The v_O-La_Hf associate in HfZrO4 (Pc) (polar orthorhombic phase, Hf and Zr in alternate (001) planes, charge -2, spin 1/2, on the O site with 2 Hf and 1 Zr at a mean 2.11 Å, about C1 symmetry, nucleus: O with 2 Zr at 2.04 to 2.12 Å and 1 Hf at 2.07 Å, 6.22 Å from the atom with the most spin) was studied in PBEsol on HSE06 geometries, where its isotropic ¹⁷O HFCC equals -5.59 MHz, its axial component of the ¹⁷O hyperfine tensor, (A∥ − A_iso)/2 equals -2.82 MHz, its ¹⁷O nuclear quadrupole coupling e²Qq/h equals 1.08 MHz and its site spin magnetisation (Voronoi-cell integration) equals 0.037 electrons.